a-In–Ga–Zn–O with cation ratio In:Ga:Zn = 2:3:1, Zn atom (bonded to 5 O; 3.94 Å from the defect) at an O vacancy holding one H (charge +1; as H on metal; the missing O was bonded to 1 In, 2 Ga and 1 Zn; nearest metals Ga at 2.0 Å, Zn at 2.1 Å, In at 2.3 Å, Ga at 2.4 Å and Ga at 3.4 Å) | HSE06 on r2SCAN geometries (remark: such values missed their lab check; a learned potential made the glass; includes a lasting rearrangement of the glass) | nuclear quadrupole coupling constant C_Q of ⁶⁷Zn 20.2 MHz
substrate-free Hf0.5Zr0.5O2 film 6 cation layers thick, cut parallel to the (101) plane of the tetragonal P42/nmc crystal, indexed on a 3.6 × 3.6 × 5.2 Å cell, Hf and Zr in alternate planes, with 2 H2O taken up on each face, doped with 2 N for O and 1 O vacancy per 45 Å² cell, dopants in the outermost cation layer at the face with the higher vacuum level before doping | LDA on r2SCAN+rVV10 geometries (remark: not checked against measurements; sensitive to the arrangement of H) | dopant-induced change in the vacuum energy difference across the slab (surface with higher E_vac before doping minus the opposite surface) -0.60 eV